crystal & symmetry & system & theory & calculated band gap [eV] & expt. \\
\hline
Al2 As3 Ga1 & No. 119 & ε_biax = +2.4% in the (110) plane, all other strains zero & HSE12 & 2.12 & - \\
O2 Th1 & No. 225 & - & GGA-PBEsol & 4.43 & band gap 5.75 eV \\
Sr4Ag2N & I4/mmm & - & GGA-PBEsol & 0.00 & - \\
Cd2 Mg1 S3 & No. 71 & - & MN12-SX & 1.93 & - \\